Hg5CdTe6 in P3m1, #156 by BEEF-vdW -> computed band gap 0.00 eV